DFT results

AuAl (P2_1/m), O at a vacancy of Au near Au on Al's site, replacing one 2e Al atom whose nearest neighbor is Au at 2.61 Å, cell with β = 92° | DFT-PBEsol (remark: not checked against measurements; may depend on the cell's size) | formation energy relative to that of interstitial O next to a vacancy of Al, vacancy on the 2e Al site whose nearest neighbor is Au at 2.61 Å -1.43 eV